Computed values

1. CdMg3SeTe3 (space group Amm2): PBEsol+D3(BJ) enthalpy of formation -0.70 eV atom⁻¹
2. Cs2NaZnF6 (space group Fm-3m): DFT (r2SCAN) enthalpy of formation -2.62 eV atom⁻¹
3. ordered In0.4Al0.6As0.2P0.8 (space group R3m): DFT (LDA) (remark: doubtful: it includes the strain energy of another functional's geometry) enthalpy of formation -0.41 eV atom⁻¹
4. YLaMg4 (space group F-43m): mBEEF enthalpy of formation -0.12 eV atom⁻¹
5. B2Al2P3Sb (space group R3m): hybrid DFT (HSE06) enthalpy of formation -0.09 eV atom⁻¹
6. MoRu5Si4 (space group P4/mmm): r²SCAN+SOC (remark: doubtful: it includes the strain energy of another functional's geometry) enthalpy of formation -0.55 eV atom⁻¹
7. Mg2HgBeTe4 (space group R3m): DFT (LDA) enthalpy of formation -0.47 eV atom⁻¹
8. ordered Hf0.5Zr0.5N (space group P63/mmc): hybrid DFT (HSE06) (remark: doubtful: it includes the strain energy of another functional's geometry) enthalpy of formation -1.87 eV atom⁻¹
9. Sn2TiSe6 (space group C2/m): MACE-MPA-0 (machine-learned potential) (remark: doubtful: it includes the strain energy of another functional's geometry) enthalpy of formation -0.57 eV atom⁻¹
10. TaNb5C6 (space group P-6): PET-OMAD-S (machine-learned potential) enthalpy of formation -0.17 eV atom⁻¹
11. NaKO (space group Cmce): MACE-MPA-0 (machine-learned potential) enthalpy of formation -1.14 eV atom⁻¹
12. Cu2GaScO4 (space group P-3m1), SL with (m, n) = (1, 1): DFT-PBEsol enthalpy of formation -1.90 eV atom⁻¹
13. Al4Sb3As (space group Pm-3m): DFT (r2SCAN) enthalpy of formation 0.01 eV atom⁻¹
14. InSeF (space group C2/m): SevenNet-l3i5+D3(BJ) (machine-learned potential) enthalpy of formation -1.43 eV atom⁻¹
15. Ge4F4I3Br (space group Cm): vdW-DF3-opt1 enthalpy of formation -1.39 eV atom⁻¹
16. CdAl2Se4 (space group P-42m): rev-vdW-DF2 (remark: doubtful: it includes the strain energy of another functional's geometry) enthalpy of formation -0.79 eV atom⁻¹
17. Rb2SO2F4 (space group I4/mmm): r²SCAN+D3(BJ) enthalpy of formation -2.13 eV atom⁻¹
18. InGaAl2B2Sb6 (space group Cm): BLYP (remark: doubtful: it includes the strain energy of another functional's geometry) enthalpy of formation 0.13 eV atom⁻¹
19. RuLaP (space group P63/mmc): SCAN enthalpy of formation -1.04 eV atom⁻¹
20. CdKP (space group P-6m2): DFT (r2SCAN) enthalpy of formation -0.45 eV atom⁻¹
21. SnCa2F8 (space group C2/m): PET-MAD-S 1.6 (machine-learned potential) enthalpy of formation -3.57 eV atom⁻¹
22. Ir2LaSiAs (space group I4mm): PET-OMAD-S (machine-learned potential) enthalpy of formation -0.91 eV atom⁻¹
23. MgPbC4N4S4 (space group I-4): DFT (LDA) (remark: doubtful: it relaxed to a cell whose proportions differ from the given one's by over 8%) enthalpy of formation -0.13 eV atom⁻¹
24. Zn5Cd2Te7 (space group R3m): DFT (r2SCAN) enthalpy of formation -0.55 eV atom⁻¹